With PBEsol + non-self-consistent spin-orbit coupling on rescaled r2SCAN geometries, we obtain for an unsupported 1.17-nm-thick nanosheet with (110) faces, made of cubic Ta (tantalum) [Im$\bar{3}$m] (5-atomic-layer film with current flowing along [1$\bar{1}$$\bar{1}$] at 300 K) (remark: not checked against measurements) a width-normalized ballistic conductance of 19.9 G₀/nm, a specific ballistic conductance G$_{b}$/A of 1.33 ×10¹⁵ S/m², a specific ballistic conductance (G/A) divided by its bulk value of 0.732 and a σ/σ$_{bulk}$ in the constant relaxation time approximation with τ = τ$_{bulk}$ of 0.557.
Calculations on a free-standing 0.47 nm thick (10-10) film of Ru [P63/mmc] (4 atomic layers, both faces Ru-terminated and cut 0.78 Å above the next layer, 300 K, current along [1-210]) with PBEsol + non-self-consistent spin-orbit coupling on rescaled r2SCAN geometries (remark: not checked against measurements) yield a ballistic electrical conductance per unit width with a rigid -0.2 eV shift of the Fermi level of 9.16 G₀/nm, a ballistic electrical conductance per unit width with a rigid -0.1 eV shift of the Fermi level of 8.60 G₀/nm, a ballistic electrical conductance per unit width with a rigid +0.1 eV shift of the Fermi level of 8.53 G₀/nm and a ballistic electrical conductance per unit width with a rigid +0.2 eV shift of the Fermi level of 7.37 G₀/nm.
Calculations on an unsupported 0.69-nm-thick nanosheet with (11$\bar{2}$0) faces, made of hexagonal Os (osmium) [P6$_{3}$/mmc] (5-atomic-layer film with current flowing along [0001] at 300 K) with DFT-r2SCAN (remark: not checked against measurements) yield a width-normalized ballistic conductance of 12.5 G₀/nm, a specific ballistic conductance G$_{b}$/A of 1.41 ×10¹⁵ S/m², a specific ballistic conductance (G/A) divided by its bulk value of 0.983 and a σ/σ$_{bulk}$ in the constant relaxation time approximation with τ = τ$_{bulk}$ of 0.484.
Calculations on an unsupported 1.24-nm-thick nanosheet with (111) faces, made of cubic Cu (copper) [Fm$\bar{3}$m] (6 atomic layers thick, top surface covered by an ordered nitrogen overlayer at 9 atoms nm⁻², T = 300 K, current ∥ [1$\bar{2}$1]) with DFT-r2SCAN (remark: not checked against measurements; the adsorbed layer is unstable against desorbing as molecules) yield a ballistic electrical conductance per unit width with a rigid -0.2 eV shift of the Fermi level of 13.8 G₀/nm, a ballistic electrical conductance per unit width with a rigid -0.1 eV shift of the Fermi level of 14.3 G₀/nm, a ballistic electrical conductance per unit width with a rigid +0.1 eV shift of the Fermi level of 12.7 G₀/nm and a ballistic electrical conductance per unit width with a rigid +0.2 eV shift of the Fermi level of 11.5 G₀/nm.
Calculations on an unsupported 1.03-nm-thick nanosheet with (110) faces, made of cubic PtAl [P2$_{1}$3] (18 atomic layers thick, Al outermost and Al/Pt second on each side, 0.65 Å apart before relaxation, current in the [1$\bar{1}$0] direction at 300 K) with PBEsol + non-self-consistent spin-orbit coupling on rescaled r2SCAN geometries (remark: not checked against measurements) yield a ballistic electrical conductance per unit width with a rigid -0.2 eV shift of the Fermi level of 5.48 G₀/nm, a ballistic electrical conductance per unit width with a rigid -0.1 eV shift of the Fermi level of 5.19 G₀/nm, a ballistic electrical conductance per unit width with a rigid +0.1 eV shift of the Fermi level of 4.75 G₀/nm and a ballistic electrical conductance per unit width with a rigid +0.2 eV shift of the Fermi level of 4.77 G₀/nm.
With PBEsol + non-self-consistent spin-orbit coupling on rescaled r2SCAN geometries, we obtain for a free-standing 1.17 nm thick (100) film of NbP [I41md] (7 atomic layers, 300 K, current along [001]) (remark: not checked against measurements; functionals differ widely on its moments; very sensitive to the Fermi level) a width-normalized ballistic conductance of 1.44 G₀/nm, a specific ballistic conductance G$_{b}$/A of 0.0958 ×10¹⁵ S/m², a specific ballistic conductance (G/A) divided by its bulk value of 3.84 and a σ/σ$_{bulk}$ in the constant relaxation time approximation with τ = τ$_{bulk}$ of 1.86.
With DFT-r2SCAN, we obtain for an unsupported 0.88-nm-thick nanosheet with (111) faces, made of cubic Rh (rhodium) [Fm$\bar{3}$m] (4-atomic-layer film with current flowing along [1$\bar{2}$1] at 300 K) (remark: not checked against measurements; its moments are unsure) a width-normalized ballistic conductance of 20.8 G₀/nm, a specific ballistic conductance G$_{b}$/A of 1.83 ×10¹⁵ S/m², a specific ballistic conductance (G/A) divided by its bulk value of 0.794 and a σ/σ$_{bulk}$ in the constant relaxation time approximation with τ = τ$_{bulk}$ of 0.704.
Calculations on a free-standing 0.78 nm thick (001) film of WSi2 [I4/mmm] (6 atomic layers, both faces Si-terminated and cut 1.29 Å above the next W layer, 300 K, current along [010]) with PBEsol on rescaled r2SCAN geometries (remark: not checked against measurements) yield a ballistic electrical conductance per unit width with a rigid -0.2 eV shift of the Fermi level of 7.64 G₀/nm, a ballistic electrical conductance per unit width with a rigid -0.1 eV shift of the Fermi level of 5.94 G₀/nm, a ballistic electrical conductance per unit width with a rigid +0.1 eV shift of the Fermi level of 7.69 G₀/nm and a ballistic electrical conductance per unit width with a rigid +0.2 eV shift of the Fermi level of 7.70 G₀/nm.
With RPBE on rescaled r2SCAN geometries, we obtain for an unsupported 3.13-nm-thick nanosheet with (001) faces, made of tetragonal MoSi$_{2}$ (molybdenum disilicide) [I4/mmm] (24 atomic layers thick, terminated on each side by Si 1.29 Å above the next Mo plane before relaxation, current in the [110] direction at 300 K) (remark: not checked against measurements) a width-normalized ballistic conductance of 7.19 G₀/nm, a specific ballistic conductance G$_{b}$/A of 0.177 ×10¹⁵ S/m², a specific ballistic conductance (G/A) divided by its bulk value of 1.52 and a σ/σ$_{bulk}$ in the constant relaxation time approximation with τ = τ$_{bulk}$ of 1.33.
Calculations on an unsupported 2.37-nm-thick nanosheet with (111) faces, made of cubic Ag (silver) [Fm$\bar{3}$m] (10-atomic-layer film with current flowing along [1$\bar{2}$1] at 300 K) with RPBE on rescaled r2SCAN geometries (remark: not checked against measurements) yield a ballistic electrical conductance per unit width with a rigid -0.2 eV shift of the Fermi level of 24.7 G₀/nm, a ballistic electrical conductance per unit width with a rigid -0.1 eV shift of the Fermi level of 25.1 G₀/nm, a ballistic electrical conductance per unit width with a rigid +0.1 eV shift of the Fermi level of 25.4 G₀/nm and a ballistic electrical conductance per unit width with a rigid +0.2 eV shift of the Fermi level of 25.9 G₀/nm.
With DFT-r2SCAN, we obtain for an unsupported 1.11-nm-thick nanosheet with (100) faces, made of cubic W (tungsten) [Im$\bar{3}$m] (7-atomic-layer film with current flowing along [001] at 300 K) (remark: not checked against measurements; the relaxation wasn't fully converged; magnetic here, unlike the bulk, perhaps spuriously; functionals differ widely on its moments) a ballistic electrical conductance per unit width with a rigid -0.2 eV shift of the Fermi level of 12.6 G₀/nm, a ballistic electrical conductance per unit width with a rigid -0.1 eV shift of the Fermi level of 12.5 G₀/nm, a ballistic electrical conductance per unit width with a rigid +0.1 eV shift of the Fermi level of 13.7 G₀/nm and a ballistic electrical conductance per unit width with a rigid +0.2 eV shift of the Fermi level of 13.7 G₀/nm.
Calculations on an unsupported 1.77-nm-thick nanosheet with (110) faces, made of cubic Ir (iridium) [Fm$\bar{3}$m] (13-atomic-layer film with current flowing along [001] at 300 K) with DFT-r2SCAN (remark: not checked against measurements) yield a width-normalized ballistic conductance of 27.2 G₀/nm, a specific ballistic conductance G$_{b}$/A of 1.19 ×10¹⁵ S/m², a specific ballistic conductance (G/A) divided by its bulk value of 0.589 and a σ/σ$_{bulk}$ in the constant relaxation time approximation with τ = τ$_{bulk}$ of 0.347.
With PBEsol on rescaled r2SCAN geometries, we obtain for a free-standing 4.02 nm thick (100) film of TiN [Fm-3m] (19 atomic layers, 300 K, current along [001]) (remark: not checked against measurements) a width-normalized ballistic conductance of 57.3 G₀/nm, a specific ballistic conductance G$_{b}$/A of 1.11 ×10¹⁵ S/m², a specific ballistic conductance (G/A) divided by its bulk value of 0.981 and a σ/σ$_{bulk}$ in the constant relaxation time approximation with τ = τ$_{bulk}$ of 0.914.
Calculations on an unsupported 4.97-nm-thick nanosheet with (111) faces, made of cubic NiSi$_{2}$ (nickel disilicide) [Fm$\bar{3}$m] (48 atomic layers thick, terminated on each side by Si 0.78 Å above the next Ni plane before relaxation, current in the [10$\bar{1}$] direction at 300 K) with DFT-r2SCAN (remark: not checked against measurements) yield a width-normalized ballistic conductance of 30.2 G₀/nm, a specific ballistic conductance G$_{b}$/A of 0.471 ×10¹⁵ S/m², a specific ballistic conductance (G/A) divided by its bulk value of 0.854 and a σ/σ$_{bulk}$ in the constant relaxation time approximation with τ = τ$_{bulk}$ of 0.706.
With PBEsol on rescaled r2SCAN geometries, we obtain for an unsupported 2.9-nm-thick nanosheet with (110) faces, made of cubic Mo (molybdenum) [Im$\bar{3}$m] (13 atomic layers thick, top surface covered by an ordered nitrogen overlayer at 7.1 atoms nm⁻², T = 300 K, current ∥ [1$\bar{1}$$\bar{1}$]) (remark: not checked against measurements) a width-normalized ballistic conductance of 38.1 G₀/nm, a specific ballistic conductance G$_{b}$/A of 1.03 ×10¹⁵ S/m², a specific ballistic conductance (G/A) divided by its bulk value of 0.795, a σ/σ$_{bulk}$ in the constant relaxation time approximation with τ = τ$_{bulk}$ of 0.635 and a ballistic conductance normalized to the clean-film value in the same crystallographic direction of 0.775.
Calculations on an unsupported 0.42-nm-thick nanosheet with (110) faces, made of cubic RhAl (rhodium aluminide) [Pm$\bar{3}$m] (2-atomic-layer film with current flowing along [001] at 300 K) with PBEsol + non-self-consistent spin-orbit coupling on rescaled r2SCAN geometries (remark: not checked against measurements) yield a ballistic electrical conductance per unit width with a rigid -0.2 eV shift of the Fermi level of 5.51 G₀/nm, a ballistic electrical conductance per unit width with a rigid -0.1 eV shift of the Fermi level of 5.15 G₀/nm, a ballistic electrical conductance per unit width with a rigid +0.1 eV shift of the Fermi level of 4.71 G₀/nm and a ballistic electrical conductance per unit width with a rigid +0.2 eV shift of the Fermi level of 4.82 G₀/nm.
With DFT-r2SCAN, we obtain for an unsupported 0.67-nm-thick nanosheet with (112) faces, made of tetragonal TaAs (tantalum arsenide) [I4$_{1}$md] (asymmetric slab of 6 atomic layers, Ta-terminated top surface, T = 300 K, transport along [11$\bar{1}$]) (remark: not checked against measurements; magnetic here, unlike the bulk, perhaps spuriously; functionals differ widely on its moments; very sensitive to the Fermi level) a ballistic electrical conductance per unit width with a rigid -0.2 eV shift of the Fermi level of 2.52 G₀/nm, a ballistic electrical conductance per unit width with a rigid -0.1 eV shift of the Fermi level of 2.22 G₀/nm, a ballistic electrical conductance per unit width with a rigid +0.1 eV shift of the Fermi level of 1.09 G₀/nm and a ballistic electrical conductance per unit width with a rigid +0.2 eV shift of the Fermi level of 1.64 G₀/nm.
Calculations on an unsupported 0.8-nm-thick nanosheet with (0001) faces, made of hexagonal MoP (molybdenum phosphide) [P$\bar{6}$m2] (5 atomic layers, Mo-terminated on both sides, ordered Cl adlayer of 5.5 atoms/nm² on the top surface, T = 300 K, transport along [11$\bar{2}$0]) with RPBE on rescaled r2SCAN geometries (remark: not checked against measurements; the adsorbed atoms are so close that they probably repel and overlap) yield a width-normalized ballistic conductance of 7.19 G₀/nm, a specific ballistic conductance G$_{b}$/A of 0.696 ×10¹⁵ S/m², a specific ballistic conductance (G/A) divided by its bulk value of 1.15 and a σ/σ$_{bulk}$ in the constant relaxation time approximation with τ = τ$_{bulk}$ of 0.490.
Calculations on a free-standing 1.2 nm thick (100) film of Al [Fm-3m] (6 atomic layers, 300 K, current along [001]) with DFT-r2SCAN (remark: not checked against measurements) yield a ballistic electrical conductance per unit width with a rigid -0.2 eV shift of the Fermi level of 20.6 G₀/nm, a ballistic electrical conductance per unit width with a rigid -0.1 eV shift of the Fermi level of 21.7 G₀/nm, a ballistic electrical conductance per unit width with a rigid +0.1 eV shift of the Fermi level of 22.2 G₀/nm and a ballistic electrical conductance per unit width with a rigid +0.2 eV shift of the Fermi level of 22.8 G₀/nm.
Calculations on an unsupported 2.94-nm-thick nanosheet with (111) faces, made of cubic Pt (platinum) [Fm$\bar{3}$m] (13-atomic-layer film with current flowing along [10$\bar{1}$] at 300 K) with DFT-PBEsol (remark: not checked against measurements) yield a width-normalized ballistic conductance of 69.3 G₀/nm, a specific ballistic conductance G$_{b}$/A of 1.83 ×10¹⁵ S/m², a specific ballistic conductance (G/A) divided by its bulk value of 0.855 and a σ/σ$_{bulk}$ in the constant relaxation time approximation with τ = τ$_{bulk}$ of 0.701.
Calculations on an unsupported 2.36-nm-thick nanosheet with (111) faces, made of cubic Al$_{3}$Sc (scandium trialuminide) [Pm$\bar{3}$m] (10-atomic-layer film with current flowing along [10$\bar{1}$] at 300 K) with PBEsol on rescaled r2SCAN geometries (remark: not checked against measurements) yield a width-normalized ballistic conductance of 12.1 G₀/nm, a specific ballistic conductance G$_{b}$/A of 0.400 ×10¹⁵ S/m², a specific ballistic conductance (G/A) divided by its bulk value of 0.693 and a σ/σ$_{bulk}$ in the constant relaxation time approximation with τ = τ$_{bulk}$ of 0.419.
With RPBE on rescaled r2SCAN geometries, we obtain for an unsupported 4.05-nm-thick nanosheet with (110) faces, made of cubic NiAl (nickel monoaluminide) [Pm$\bar{3}$m] (20-atomic-layer film with current flowing along [1$\bar{1}$0] at 300 K) (remark: not checked against measurements) a ballistic electrical conductance per unit width with a rigid -0.2 eV shift of the Fermi level of 45.8 G₀/nm, a ballistic electrical conductance per unit width with a rigid -0.1 eV shift of the Fermi level of 46.6 G₀/nm, a ballistic electrical conductance per unit width with a rigid +0.1 eV shift of the Fermi level of 47.3 G₀/nm and a ballistic electrical conductance per unit width with a rigid +0.2 eV shift of the Fermi level of 48.1 G₀/nm.
Calculations on a free-standing 0.53 nm thick (001) film of TiSi2 [Cmcm] (3 atomic layers, 300 K, current along [1-10]) with DFT-r2SCAN (remark: not checked against measurements) yield a ballistic electrical conductance per unit width with a rigid -0.2 eV shift of the Fermi level of 4.67 G₀/nm, a ballistic electrical conductance per unit width with a rigid -0.1 eV shift of the Fermi level of 4.54 G₀/nm, a ballistic electrical conductance per unit width with a rigid +0.1 eV shift of the Fermi level of 4.62 G₀/nm and a ballistic electrical conductance per unit width with a rigid +0.2 eV shift of the Fermi level of 4.80 G₀/nm.
Calculations on a free-standing 2.26 nm thick (110) film of CuAl2 [I4/mcm] (21 atomic layers, both faces Al-terminated and cut 1.35 Å above the next Al layer, 300 K, current along [001]) with DFT-r2SCAN (remark: not checked against measurements) yield a width-normalized ballistic conductance of 24.0 G₀/nm, a specific ballistic conductance G$_{b}$/A of 0.821 ×10¹⁵ S/m², a specific ballistic conductance (G/A) divided by its bulk value of 0.736 and a σ/σ$_{bulk}$ in the constant relaxation time approximation with τ = τ$_{bulk}$ of 0.574.